DFT results

compound  symmetry  method  result
Ba₃PtN  P2₁/m  r²SCAN+rVV10  shortest Ba–N bond length 2.48 Å; shortest Ba–Pt bond length 3.12 Å
Y₂Cr₂C₃  C2/m  r2SCAN meta-GGA  shortest Cr–C bond length 1.97 Å; shortest Y–C bond length 2.42 Å
Ba₄CaAg  P4/mmm  r2SCAN meta-GGA  shortest Ba–Ag bond length 3.52 Å; shortest Ba–Ba distance 3.91 Å; shortest Ca–Ca distance 4.14 Å